monoclinic hafnium dioxide, calcium dopant on a hafnium site neighboring a fluorine dopant on an oxygen site, charge 0, spin 1/2, on the O site with 3 Hf at a mean 2.08 Å, about C1 symmetry, nucleus: Ca with 1 F at 2.23 Å and 6 O at 2.25 to 2.38 Å, part of the defect, 2.35 Å from the atom with the most spin
functional: HSE06
remark: this charge is never the stable one; the isotropic part lacks core polarization
smallest-magnitude principal value of the ⁴³Ca hyperfine tensor: -8.08 MHz
intermediate-magnitude principal value of the ⁴³Ca hyperfine tensor: -8.10 MHz
largest-magnitude principal value of the ⁴³Ca hyperfine tensor: -15.8 MHz